DFT results

r²SCAN gives monoclinic O$_8$Ru$_3$Sr$_2$ (C2/m) a nearest-neighbour bond length d(Ru–O) of 1.97 Å and a nearest-neighbour bond length d(Sr–O) of 2.44 Å. r²SCAN predicts that tetragonal N$_5$Y$_4$Zr (I4/m) has a nearest-neighbour bond length d(Zr–N) of 2.30 Å and a nearest-neighbour bond length d(Y–N) of 2.40 Å. r²SCAN gives orthorhombic BiMoO$_4$ (Cmcm) a nearest-neighbour bond length d(Mo–O) of 1.87 Å and a nearest-neighbour bond length d(Bi–O) of 2.24 Å. r2SCAN+rVV10 predicts that PbAcO2Br (I4mm) has a nearest-neighbour bond length d(Pb–O) of 2.39 Å, a nearest-neighbour bond length d(Ac–O) of 2.42 Å and a nearest-neighbour bond length d(Ac–Br) of 3.45 Å. r2SCAN+U predicts that Mg3VO4 (P2/c) has a nearest-neighbour bond length d(Mg–O) of 2.07 Å and a nearest-neighbour bond length d(V–O) of 2.15 Å. r²SCAN predicts that Nb3VO8 (Cm) has a nearest-neighbour bond length d(Nb–O) of 1.79 Å and a nearest-neighbour bond length d(V–O) of 1.94 Å. r2SCAN+U predicts that Ba2CrNbO6 (P63/mmc) has a nearest-neighbour bond length d(Nb–O) of 1.95 Å, a nearest-neighbour bond length d(Cr–O) of 1.96 Å and a nearest-neighbour bond length d(Ba–O) of 2.75 Å. r²SCAN gives 6H-perovskite Ba$_3$Ir$_2$LaO$_9$ a nearest-neighbour bond length d(Ir–O) of 1.94 Å, a nearest-neighbour bond length d(La–O) of 2.33 Å and a nearest-neighbour bond length d(Ba–O) of 2.76 Å. r2SCAN+rVV10 predicts that rhombohedral F$_6$NaSn$_2$Tl (R3) has a nearest-neighbour bond length d(Sn–F) of 2.06 Å, a nearest-neighbour bond length d(Na–F) of 2.27 Å and a nearest-neighbour bond length d(Tl–F) of 2.75 Å. r2SCAN+rVV10 gives Tl2SnSeS (P21/m) a nearest-neighbour bond length d(Sn–S) of 2.50 Å, a nearest-neighbour bond length d(Sn–Se) of 2.73 Å, a nearest-neighbour bond length d(Tl–S) of 2.91 Å and a nearest-neighbour bond length d(Tl–Se) of 3.04 Å. r2SCAN+rVV10 predicts that Sc2SbTe (P63/mmc) has a nearest-neighbour bond length d(Sc–Sb) of 2.87 Å and a nearest-neighbour bond length d(Sc–Te) of 2.99 Å. r²SCAN gives orthorhombic Mn$_3$Sn$_2$ (Pnma) a nearest-neighbour bond length d(Mn–Sn) of 2.67 Å and a NN Mn–Mn separation of 2.72 Å. r²SCAN gives tetragonal As$_4$GeSnZn$_2$ (I$\bar{4}$) a nearest-neighbour bond length d(Ge–As) of 2.45 Å, a nearest-neighbour bond length d(Zn–As) of 2.45 Å and a nearest-neighbour bond length d(Sn–As) of 2.61 Å. r2SCAN+rVV10 predicts that monoclinic P$_6$S$_{18}$Zn$_4$ (C2/m) has a nearest-neighbour bond length d(P–S) of 2.00 Å and a nearest-neighbour bond length d(Zn–S) of 2.32 Å. r2SCAN+rVV10 predicts that Ba3Ti2S7 (Cmmm) has a nearest-neighbour bond length d(Ti–S) of 2.34 Å and a nearest-neighbour bond length d(Ba–S) of 3.18 Å. r2SCAN+rVV10 gives trigonal Br$_3$I$_6$Rb$_3$Sb$_2$ (P$\bar{3}$m1) a nearest-neighbour bond length d(Sb–I) of 2.86 Å, a nearest-neighbour bond length d(Sb–Br) of 2.95 Å, a nearest-neighbour bond length d(Rb–Br) of 3.82 Å and a nearest-neighbour bond length d(Rb–I) of 4.05 Å. r²SCAN predicts that tetragonal La$_2$OSc$_2$Sn$_2$ (I4/mmm) has a nearest-neighbour bond length d(Sc–O) of 2.24 Å, a nearest-neighbour bond length d(La–O) of 2.96 Å and a nearest-neighbour bond length d(Sc–Sn) of 3.07 Å. r2SCAN+rVV10 gives triclinic NaZn$_2$(SO$_3$)$_2$(OH)·H$_2$O (P$\bar{1}$) a nearest-neighbour bond length d(H–O) of 0.98 Å, a nearest-neighbour bond length d(S–O) of 1.52 Å, a nearest-neighbour bond length d(Zn–O) of 2.04 Å and a nearest-neighbour bond length d(Na–O) of 2.34 Å. r2SCAN+U gives rutile cobaltous fluoride a nearest-neighbour bond length d(Co–F) of 2.02 Å. r²SCAN predicts that B-type yttrium sesquioxide has a nearest-neighbour bond length d(Y–O) of 2.19 Å. r²SCAN predicts that tetragonal CdP$_4$Si$_2$Zn (I$\bar{4}$) has a nearest-neighbour bond length d(Si–P) of 2.25 Å, a nearest-neighbour bond length d(Zn–P) of 2.40 Å and a nearest-neighbour bond length d(Cd–P) of 2.53 Å. r²SCAN predicts that α-phosphorus(V) nitride (C2/c) has a nearest-neighbour bond length d(P–N) of 1.55 Å. r2SCAN+rVV10 predicts that monoclinic F$_4$H$_2$Sn (Cc) has a nearest-neighbour bond length d(H–F) of 1.03 Å and a nearest-neighbour bond length d(Sn–F) of 2.08 Å. r2SCAN+rVV10 gives monoclinic C$_3$H$_4$CuN$_3$S (P2$_1$/c) a nearest-neighbour bond length d(C–H) of 1.08 Å, a nearest-neighbour bond length d(C–N) of 1.31 Å, a nearest-neighbour bond length d(C–S) of 1.73 Å and a nearest-neighbour bond length d(Cu–N) of 2.01 Å. r²SCAN predicts that cubic Cu$_6$O$_8$Y (Fm$\bar{3}$m) has a nearest-neighbour bond length d(Cu–O) of 1.92 Å and a nearest-neighbour bond length d(Y–O) of 2.31 Å. r2SCAN+U gives Y5Mo2O12 (C2) a nearest-neighbour bond length d(Mo–O) of 1.87 Å and a nearest-neighbour bond length d(Y–O) of 2.22 Å. r²SCAN predicts that tetragonal LaOSn (P4/nmm) has a nearest-neighbour bond length d(La–O) of 2.37 Å and a NN Sn–Sn separation of 3.12 Å. r²SCAN gives orthorhombic CrNbP (Pnma) a nearest-neighbour bond length d(Cr–P) of 2.33 Å and a nearest-neighbour bond length d(Nb–P) of 2.60 Å. r2SCAN+rVV10 gives tetragonal Te$_2$Zr$_3$ (I4/mmm) a nearest-neighbour bond length d(Zr–Te) of 2.93 Å. r2SCAN+rVV10 gives orthorhombic IrS$_4$Ta (Pmn2$_1$) a nearest-neighbour bond length d(Ta–S) of 2.33 Å and a nearest-neighbour bond length d(Ir–S) of 2.37 Å. r2SCAN+rVV10 gives rhombohedral BaZn (R$\bar{3}$m) a NN Zn–Zn separation of 2.68 Å and a nearest-neighbour bond length d(Ba–Zn) of 3.41 Å. r2SCAN+rVV10 predicts that rhombohedral AlBaSrZn (R3m) has a nearest-neighbour bond length d(Zn–Al) of 2.61 Å, a nearest-neighbour bond length d(Sr–Zn) of 3.35 Å and a nearest-neighbour bond length d(Ba–Al) of 3.51 Å.